Relaxed structures from a DFT study of the Ga vacancy at the perfect basal screw dislocation in GaN (P63mc)

They can include metastable forms and reference structures, such as a clean host or a free molecule. Learned potentials proposed many of the starting structures, and made any amorphous part.

The defect in the dipole's cell (Ga287N288, charge +3), relaxed in r2SCAN:
575
Lattice="16.6421 -15.5336 1.5917 16.5744 15.5336 -1.592 0 0 12.7345" pbc="T T T"
N 23.261 7.479 -0.762
Ga 10.365 8.088 -0.614
N 12.205 7.456 -0.464
Ga 21.415 8.109 -0.527
N 21.433 10.048 -0.513
Ga 12.207 10.679 -0.49
N 21.434 4.865 -0.364
Ga 12.217 5.507 -0.397
N 17.736 7.454 -0.397
Ga 15.894 8.096 -0.389
N 15.897 10.043 -0.409
Ga 17.736 10.681 -0.406
N 15.903 4.863 -0.279
Ga 17.734 5.509 -0.274
N 17.731 12.629 -0.346
Ga 15.893 13.267 -0.328
N 12.19 2.266 -0.149
Ga 15.872 2.916 -0.072
N 17.704 2.269 -0.002
N 26.119 2.282 -0.006
Ga 21.34 2.921 0.023
Ga 29.74 2.919 0.022
N 22.995 2.098 0.129
N 15.908 -0.318 0.189
Ga 12.225 0.321 0.206
Ga 17.736 0.317 0.211
N 3.869 2.269 0.183
Ga 15.918 -2.269 0.331
Ga 24.451 3.09 0.273
N 12.239 -2.903 0.39
N 17.757 -2.906 0.38
N 21.405 -0.365 0.368
N 10.415 -0.317 0.381
Ga 10.404 -2.262 0.519
Ga 21.433 -2.298 0.516
Ga 7.602 2.903 0.548
Ga 26.119 5.572 0.455
N 10.408 -5.475 0.602
Ga 23.22 0.298 0.622
N 7.616 4.851 0.611
Ga 23.306 -4.856 0.715
N 23.289 -2.893 0.742
N 24.295 4.907 0.796
Ga 24.217 8.109 0.81
Ga 6.698 -4.845 0.898
N 6.687 -2.896 0.938
N 27.008 -5.491 0.954
Ga 9.442 5.493 0.974
N 9.431 7.444 0.962
Ga 27.006 -2.261 1.053
N 20.499 7.448 1.086
Ga 13.133 8.094 1.133
N 13.134 10.044 1.106
Ga 20.501 10.68 1.099
N 28.84 -2.9 1.178
Ga 4.85 -2.275 1.151
N 26.998 -0.3 1.158
N 13.144 4.863 1.219
Ga 20.495 5.504 1.241
N 14.973 7.456 1.204
Ga 18.657 8.094 1.186
N 18.664 10.04 1.176
Ga 14.975 10.679 1.184
Ga 6.641 0.344 1.295
Ga 28.841 0.319 1.334
N 9.385 2.247 1.254
N 18.667 4.858 1.325
Ga 14.978 5.508 1.296
N 14.969 12.629 1.251
Ga 18.657 13.265 1.251
N 4.837 -0.325 1.363
N 32.529 -0.315 1.397
Ga 1.148 0.325 1.438
Ga 13.121 2.918 1.432
N 14.948 2.271 1.525
N 14.997 -13.261 1.624
N 28.85 2.269 1.612
Ga 18.621 2.91 1.581
Ga 18.692 -12.615 1.708
N 20.437 2.258 1.666
Ga 27.066 2.954 1.651
Ga 15.034 -10.027 1.845
N 13.159 -0.316 1.811
N 18.654 -0.329 1.832
Ga 14.982 0.322 1.763
Ga 4.798 2.924 1.814
N 13.194 -10.669 1.862
N 18.711 -10.664 1.876
N 14.999 -2.904 1.932
Ga 20.482 0.307 1.914
Ga 20.543 -10.022 1.986
N 15.015 -8.078 1.953
Ga 13.183 -7.432 1.995
Ga 18.697 -7.444 2.002
N 13.171 -5.487 2.043
N 18.692 -5.495 2.018
Ga 15.01 -4.853 1.987
Ga 13.162 -2.264 1.96
Ga 18.674 -2.279 1.972
Ga 9.433 0.316 1.966
N 6.592 2.238 2.013
N 27.036 4.884 1.996
N 20.539 -8.073 2.104
N 9.487 -8.038 2.136
Ga 20.53 -4.872 2.116
N 9.459 -2.895 2.147
N 20.51 -2.927 2.1
Ga 9.474 -4.839 2.212
Ga 6.667 5.489 2.193
Ga 24.237 -7.449 2.322
N 24.24 -5.492 2.32
Ga 24.225 -2.244 2.348
N 24.216 -0.27 2.292
N 23.278 7.438 2.41
N 7.638 -5.484 2.466
Ga 26.076 -4.851 2.532
Ga 7.632 -2.258 2.523
Ga 23.278 5.5 2.456
N 26.059 -2.89 2.612
N 10.386 4.852 2.605
Ga 10.365 8.086 2.565
N 3.92 -2.906 2.744
N 7.677 -0.316 2.742
N 12.204 7.456 2.717
Ga 21.435 8.087 2.651
N 21.438 10.032 2.67
Ga 12.207 10.675 2.691
Ga 29.775 -2.269 2.791
Ga 26.042 0.325 2.75
Ga 10.368 2.912 2.842
N 21.473 4.833 2.816
Ga 12.215 5.507 2.784
N 17.738 7.452 2.787
Ga 15.897 8.094 2.794
N 15.901 10.041 2.774
Ga 17.741 10.676 2.777
N 17.736 12.625 2.837
N 29.772 -0.315 2.914
N 15.903 4.863 2.905
Ga 17.737 5.507 2.905
Ga 15.899 13.262 2.854
N 2.077 -0.319 3.005
Ga 3.902 0.333 3.001
Ga 31.611 0.32 3.004
N 12.187 2.265 3.029
Ga 15.862 2.916 3.105
Ga 15.933 -12.619 3.239
N 17.685 2.265 3.174
N 26.115 2.284 3.208
Ga 21.378 2.887 3.24
Ga 29.78 2.92 3.226
N 17.762 -13.262 3.268
N 15.949 -10.67 3.424
N 15.902 -0.321 3.376
Ga 12.224 0.32 3.387
Ga 17.728 0.315 3.394
N 3.869 2.269 3.362
Ga 12.299 -10.008 3.482
Ga 17.785 -10.027 3.47
Ga 15.938 -7.44 3.55
Ga 15.915 -2.271 3.515
N 21.472 -10.659 3.577
N 12.258 -8.064 3.592
N 17.775 -8.079 3.582
N 15.93 -5.491 3.58
Ga 17.767 -4.86 3.602
Ga 12.251 -4.847 3.642
N 12.24 -2.903 3.573
N 17.754 -2.91 3.566
N 21.404 -0.363 3.555
N 10.414 -0.319 3.565
Ga 26.141 5.571 3.644
Ga 10.429 -7.405 3.72
Ga 21.469 -7.445 3.714
N 21.47 -5.49 3.723
Ga 10.403 -2.265 3.704
Ga 21.432 -2.296 3.695
Ga 7.602 2.903 3.732
Ga 24.472 3.063 3.675
N 10.41 -5.47 3.788
N 7.616 4.851 3.794
N 23.306 -8.091 3.89
Ga 23.307 -4.853 3.894
N 23.291 -2.888 3.924
Ga 23.216 0.298 3.852
N 22.967 2.155 3.947
N 24.322 4.918 3.985
Ga 24.215 8.069 3.997
N 27.008 -5.493 4.132
Ga 6.699 -4.852 4.088
N 6.688 -2.901 4.124
N 9.432 7.444 4.144
Ga 27.012 -2.264 4.232
Ga 9.441 5.492 4.157
Ga 4.851 -2.277 4.336
N 27.008 -0.303 4.337
N 20.51 7.431 4.267
Ga 13.132 8.092 4.314
N 13.136 10.041 4.288
Ga 20.507 10.668 4.281
N 28.843 -2.906 4.36
N 9.385 2.248 4.438
N 13.139 4.862 4.4
Ga 20.515 5.489 4.402
N 14.971 7.456 4.386
Ga 18.665 8.087 4.367
N 18.668 10.034 4.36
Ga 14.977 10.675 4.365
N 14.976 12.624 4.433
Ga 18.66 13.26 4.436
N 4.835 -0.326 4.547
Ga 6.64 0.344 4.479
Ga 28.852 0.316 4.515
N 18.674 4.86 4.507
Ga 14.972 5.509 4.476
N 32.541 -0.321 4.578
Ga 1.157 0.322 4.62
Ga 13.111 2.918 4.612
N 14.933 2.27 4.702
N 15.024 -13.265 4.817
N 28.859 2.269 4.804
Ga 18.57 2.914 4.755
Ga 18.692 -12.614 4.882
Ga 14.975 0.321 4.945
N 20.371 2.251 4.853
Ga 27.065 2.95 4.877
Ga 15.041 -10.024 5.03
N 13.153 -0.318 4.995
N 18.651 -0.333 5.022
Ga 4.796 2.923 4.997
N 13.204 -10.667 5.051
N 18.71 -10.664 5.055
N 15.018 -8.076 5.139
N 14.997 -2.906 5.116
Ga 13.16 -2.265 5.144
Ga 9.432 0.316 5.148
Ga 20.472 0.312 5.084
Ga 20.543 -10.022 5.167
Ga 13.186 -7.429 5.182
Ga 18.698 -7.442 5.183
N 13.171 -5.485 5.228
N 18.694 -5.492 5.202
Ga 15.01 -4.854 5.171
Ga 18.668 -2.281 5.157
N 6.591 2.237 5.195
N 27.045 4.879 5.194
N 20.538 -8.073 5.287
N 9.497 -8.041 5.322
Ga 20.531 -4.868 5.3
N 9.457 -2.903 5.333
N 20.513 -2.912 5.29
Ga 9.47 -4.851 5.399
Ga 6.666 5.488 5.377
Ga 24.237 -7.451 5.504
N 24.241 -5.491 5.501
Ga 24.249 -2.285 5.525
N 24.258 -0.29 5.498
N 23.289 7.371 5.61
N 7.635 -5.511 5.652
Ga 26.083 -4.864 5.715
Ga 7.633 -2.259 5.707
Ga 23.328 5.402 5.667
Ga 10.367 8.08 5.749
N 26.074 -2.906 5.794
N 10.385 4.852 5.789
Ga 21.45 8.064 5.832
N 3.923 -2.915 5.928
N 7.677 -0.316 5.925
Ga 26.088 0.325 5.94
N 12.207 7.454 5.902
N 21.444 10.015 5.853
Ga 12.213 10.67 5.875
Ga 29.783 -2.278 5.97
Ga 10.367 2.912 6.027
N 21.482 4.817 6.018
Ga 12.215 5.506 5.969
N 17.733 7.455 5.966
Ga 15.892 8.095 5.975
N 15.899 10.041 5.958
Ga 17.739 10.675 5.958
N 17.735 12.624 6.021
Ga 15.898 13.26 6.041
N 29.791 -0.326 6.088
N 15.893 4.865 6.084
Ga 17.724 5.514 6.078
N 2.079 -0.323 6.192
Ga 3.903 0.332 6.186
Ga 31.628 0.314 6.184
N 12.187 2.266 6.216
N 17.642 2.263 6.346
Ga 15.832 2.919 6.285
Ga 15.966 -12.618 6.419
N 26.123 2.262 6.416
Ga 21.245 2.931 6.396
Ga 29.839 2.921 6.386
N 17.784 -13.265 6.45
N 3.872 2.268 6.548
N 15.961 -10.668 6.606
N 15.894 -0.323 6.559
Ga 12.222 0.32 6.572
Ga 17.715 0.317 6.574
Ga 12.308 -10.008 6.671
Ga 17.793 -10.024 6.653
Ga 15.942 -7.438 6.734
Ga 15.911 -2.272 6.699
N 10.413 -0.32 6.748
N 21.447 -0.311 6.749
N 21.471 -10.66 6.76
N 12.261 -8.066 6.779
N 17.779 -8.076 6.766
N 15.931 -5.49 6.764
Ga 17.768 -4.859 6.786
Ga 12.249 -4.848 6.826
N 12.238 -2.905 6.757
N 17.751 -2.909 6.751
Ga 26.133 5.534 6.836
Ga 10.428 -7.417 6.91
Ga 21.467 -7.446 6.897
N 21.468 -5.488 6.907
Ga 10.402 -2.266 6.887
Ga 21.435 -2.3 6.881
Ga 7.601 2.903 6.915
N 10.409 -5.479 6.977
N 7.615 4.851 6.978
N 23.305 -8.09 7.073
Ga 23.306 -4.864 7.077
N 23.294 -2.891 7.106
Ga 23.304 0.068 7.08
Ga 24.213 8.079 7.167
N 27.014 -5.502 7.316
Ga 6.701 -4.855 7.266
N 6.688 -2.904 7.306
N 24.303 4.788 7.263
Ga 9.442 5.491 7.342
N 9.433 7.443 7.33
Ga 27.023 -2.279 7.416
N 20.497 7.442 7.443
N 28.855 -2.912 7.544
Ga 4.852 -2.278 7.518
N 27.04 -0.328 7.518
Ga 13.132 8.093 7.501
Ga 18.652 8.094 7.547
N 13.134 10.042 7.476
N 18.665 10.038 7.543
Ga 20.505 10.67 7.457
N 9.385 2.248 7.623
Ga 24.818 2.967 7.637
N 13.14 4.862 7.586
Ga 20.476 5.515 7.588
N 14.971 7.457 7.571
Ga 14.976 10.676 7.551
N 14.973 12.624 7.62
Ga 18.658 13.26 7.619
N 4.836 -0.327 7.731
Ga 6.64 0.344 7.662
Ga 28.885 0.284 7.694
N 18.649 4.866 7.68
Ga 14.972 5.511 7.662
N 32.538 -0.323 7.769
Ga 1.156 0.321 7.807
N 23.054 2.084 7.807
Ga 13.11 2.918 7.801
N 14.935 2.272 7.897
Ga 18.52 2.923 7.915
N 15.065 -13.27 7.991
N 28.991 2.233 7.971
N 20.317 2.263 7.97
Ga 27.273 2.929 8.032
Ga 18.695 -12.616 8.072
Ga 14.974 0.322 8.132
N 13.222 -10.669 8.232
N 18.711 -10.665 8.24
Ga 15.056 -10.022 8.214
N 13.152 -0.317 8.18
N 18.649 -0.33 8.197
Ga 4.797 2.923 8.183
N 15.024 -8.075 8.323
N 14.997 -2.904 8.302
Ga 13.159 -2.266 8.329
Ga 18.665 -2.281 8.341
Ga 9.432 0.316 8.332
Ga 20.456 0.317 8.276
Ga 20.543 -10.024 8.351
Ga 13.193 -7.424 8.364
Ga 18.699 -7.44 8.369
N 13.174 -5.483 8.411
N 18.696 -5.488 8.386
Ga 15.012 -4.852 8.356
N 6.591 2.237 8.38
N 27.084 4.868 8.367
N 9.485 -8.073 8.509
N 20.538 -8.075 8.47
Ga 20.533 -4.864 8.486
N 9.457 -2.901 8.517
N 20.516 -2.901 8.472
Ga 9.472 -4.847 8.582
Ga 6.666 5.488 8.562
Ga 24.237 -7.453 8.688
N 24.243 -5.492 8.686
Ga 24.266 -2.344 8.734
N 24.293 -0.396 8.684
N 7.638 -5.507 8.831
Ga 23.243 5.487 8.815
N 23.26 7.435 8.776
Ga 26.093 -4.88 8.902
Ga 7.632 -2.259 8.889
Ga 10.367 8.079 8.938
N 26.093 -2.929 8.98
N 10.386 4.852 8.974
Ga 21.421 8.092 9.016
N 21.435 10.034 9.036
N 3.922 -2.914 9.108
N 7.678 -0.316 9.108
Ga 26.085 0.349 9.08
N 22.831 2.031 9.057
N 12.207 7.453 9.087
N 15.897 10.043 9.144
Ga 12.207 10.676 9.062
Ga 17.737 10.679 9.143
Ga 29.78 -2.279 9.163
Ga 10.368 2.912 9.213
N 21.421 4.86 9.184
Ga 12.217 5.505 9.154
N 17.734 7.457 9.152
Ga 15.891 8.096 9.161
N 17.733 12.627 9.205
Ga 15.895 13.263 9.226
N 29.784 -0.329 9.293
N 25.974 2.316 9.318
N 15.895 4.865 9.27
Ga 17.724 5.515 9.271
N 2.079 -0.323 9.378
Ga 3.902 0.333 9.371
Ga 31.62 0.313 9.376
N 12.188 2.267 9.404
N 17.673 2.27 9.546
Ga 15.848 2.918 9.479
Ga 21.156 2.978 9.536
N 17.782 -13.266 9.64
Ga 15.961 -12.621 9.617
Ga 29.823 2.922 9.618
N 15.901 -0.319 9.742
N 3.871 2.268 9.733
N 15.961 -10.671 9.796
Ga 17.794 -10.026 9.839
Ga 12.223 0.321 9.757
Ga 17.724 0.32 9.763
N 21.471 -10.66 9.945
Ga 12.332 -9.994 9.851
N 17.78 -8.077 9.949
Ga 15.944 -7.436 9.92
N 15.932 -5.488 9.948
N 12.239 -2.905 9.942
N 17.753 -2.906 9.935
Ga 15.913 -2.269 9.883
N 10.414 -0.318 9.932
N 21.455 -0.304 9.917
N 12.265 -8.058 9.959
Ga 17.769 -4.857 9.972
Ga 12.251 -4.849 10.011
Ga 26.12 5.537 9.997
Ga 10.427 -7.419 10.086
Ga 21.466 -7.449 10.08
N 21.467 -5.495 10.088
Ga 10.403 -2.263 10.071
Ga 21.448 -2.291 10.067
Ga 7.601 2.903 10.1
N 10.409 -5.481 10.156
Ga 23.308 0.202 10.201
N 7.616 4.851 10.162
N 23.306 -8.091 10.258
Ga 23.304 -4.874 10.269
N 23.289 -2.912 10.298
Ga 24.206 8.096 10.348
Ga 6.698 -4.85 10.447
N 24.24 5.11 10.402
N 27.013 -5.504 10.508
N 6.687 -2.9 10.488
Ga 9.442 5.491 10.527
N 9.433 7.442 10.516
Ga 27.009 -2.254 10.597
N 20.495 7.46 10.633
Ga 20.499 10.68 10.644
N 28.838 -2.902 10.731
Ga 4.85 -2.276 10.7
N 26.999 -0.279 10.692
Ga 13.132 8.094 10.685
Ga 18.649 8.1 10.734
N 13.132 10.044 10.659
N 18.662 10.043 10.728
Ga 14.972 10.68 10.735
Ga 6.64 0.344 10.846
N 9.385 2.248 10.807
N 13.143 4.862 10.771
Ga 14.976 5.509 10.849
Ga 20.478 5.53 10.796
N 14.972 7.457 10.756
N 14.964 12.631 10.803
Ga 18.656 13.264 10.803
N 4.836 -0.326 10.915
Ga 28.841 0.33 10.874
N 18.658 4.863 10.868
N 32.536 -0.322 10.957
Ga 1.152 0.322 10.992
Ga 13.119 2.918 10.987
N 14.945 2.272 11.085
N 28.78 2.285 11.12
Ga 18.587 2.917 11.122
Ga 26.93 2.944 11.088
N 15.052 -13.271 11.196
N 20.421 2.273 11.17
Ga 18.693 -12.616 11.259
Ga 14.979 0.323 11.316
N 13.22 -10.667 11.422
N 18.711 -10.665 11.427
Ga 15.054 -10.021 11.403
N 13.156 -0.316 11.363
N 18.668 -0.32 11.374
Ga 4.796 2.923 11.367
Ga 20.543 -10.024 11.537
N 15.022 -8.074 11.507
Ga 15.011 -4.852 11.54
N 14.998 -2.904 11.485
Ga 13.161 -2.265 11.512
Ga 18.675 -2.274 11.522
Ga 9.433 0.317 11.517
Ga 20.495 0.319 11.474
N 27.016 4.865 11.539
Ga 13.189 -7.428 11.554
Ga 18.699 -7.442 11.553
N 13.173 -5.485 11.596
N 18.695 -5.492 11.57
N 20.516 -2.913 11.642
N 6.591 2.237 11.564
N 9.479 -8.056 11.682
N 20.538 -8.076 11.655
Ga 20.532 -4.867 11.666
N 9.458 -2.897 11.698
Ga 6.666 5.488 11.745
Ga 9.472 -4.842 11.762
N 24.251 -0.321 11.829
Ga 24.238 -7.452 11.875
N 24.243 -5.494 11.874
Ga 24.239 -2.288 11.906
N 7.636 -5.493 12.013
Ga 23.225 5.55 12.049
Ga 26.083 -4.859 12.083
Ga 7.632 -2.257 12.072
N 26.074 -2.898 12.159
N 10.388 4.852 12.158
N 3.92 -2.906 12.292
Ga 29.77 -2.263 12.341
N 7.678 -0.315 12.291
Ga 26.059 0.326 12.297
Ga 10.37 2.912 12.396
N 29.761 -0.306 12.462
N 2.077 -0.321 12.561
Ga 3.902 0.333 12.554
Ga 31.603 0.323 12.554
N 17.777 -13.265 12.828
Ga 15.956 -12.619 12.808
N 15.959 -10.67 12.982
Ga 12.284 -10.022 13.028
Ga 17.792 -10.026 13.025
N 21.471 -10.66 13.129
N 12.25 -8.073 13.14
N 17.778 -8.078 13.133
Ga 15.942 -7.438 13.104
N 15.932 -5.49 13.132
Ga 17.769 -4.857 13.154
Ga 12.249 -4.846 13.193
Ga 10.422 -7.412 13.268
Ga 21.468 -7.446 13.264
N 21.47 -5.492 13.27
N 23.305 -8.092 13.442
